First-principles data

one-shot HSE06 on r²SCAN+rVV10 orbitals and geometries gives a free-standing (001) film of 6 cation layers cut from monoclinic (P21/c) Hf0.5Zr0.5O2 (Hf and Zr in alternate planes, 2×1 cell, bare, doped with 2 La for Hf and 1 O vacancy per 53 Å² cell, dopants in the outermost cation layer at the face with the lower vacuum level before doping) (remark: not checked against measurements; includes a lasting rearrangement of the host) an energy of solution of lanthanum from hexagonal La$_2$O$_3$, forming monoclinic HfO$_2$ of -0.798 eV per La. PBEsol on r²SCAN+rVV10 geometries predicts that a free-standing (001) film of 6 cation layers cut from monoclinic (P21/c) ZrO2 (2×1 cell, bare, doped with 1 La for Zr and 1 F for O per 54 Å² cell, dopants in the middle layers) (remark: not checked against measurements) has a solution energy of La taking up hexagonal La$_2$O$_3$ and HF and giving off monoclinic ZrO$_2$ and H$_2$O of -0.635 eV per La and an unsigned change in vacuum-level step relative to the undoped film of 0.01 eV.